DFT results

## SrPt₃Ag₂ in P6/mmm
r2SCAN results
{0001} Wulff area fraction: 7.8 %

## CuZnZrTe₃(401̄) surface in C2/m
r2SCAN results
work function: 4.2 eV

## La₅Mo₂O₁₂ in C2/m
r²SCAN+rVV10 results
V/N: 15 Å³/atom

## Hf₂ZnAl₃ in P6₃/mmc
r2SCAN results
V/N: 17 Å³/atom